First-principles data

According to HSE06, the Ga_i defect in 4H-SiC (in the energetically most favorable arrangement on its migration route) (remark: a rival form or path lies close; not checked against measurements) has a relaxation volume for q = +1, E_F at the VBM of 14.9 Å3 and a defect relaxation volume in charge state +1 at E_F = E_CBM of 15.3 Å3.

At the HSE06 level, interstitial Ag in HfO2 [Pca21] (in the lowest form on its migration path) (remark: a rival form or path lies close; not checked against measurements) shows a relaxation volume ΔV_rel of the 0 charge state of 18.2 Å3.

According to r²SCAN, the V_Si–Te_Si pair in Si (in the energetically most favorable arrangement on its migration route) (remark: this method missed its lab check) has a relaxation volume ΔV_rel of the 0 charge state of -2.9 Å3.